Formula; System; Method; Remark; Common logarithm of the fraction of sites occupied by the intact molecule at equilibrium at 250 °C, disregarding reactions
a-HfO₂ (6.7 OH/nm²); "HfCl4 adsorbed on a full inhibitor layer of aniline (bound by aniline + OH* → C6H6N* + H2O; 4.2 per nm²), 1.19 nm² cell, gas at 10 Pa"; transition-state theory on HSE06-D3(BJ)//r2SCAN+rVV10; "not checked against measurements; one patch of a glass that a learned potential made; with estimated vibrations"; -8.1
a-SiO₂ (4.1 OH/nm²); "RuO4 adsorbed on a full inhibitor layer of acetic acid (bound by AcOH + OH* → C2H3O2* + H2O; 3.4 per nm²), less one molecule per cell,, 1.45 nm² cell, gas at 10 Pa"; transition-state theory on optB88-vdW//r2SCAN+rVV10; "not checked against measurements; one patch of a glass that a learned potential made; the slab has a lower form; with estimated vibrations"; -6.9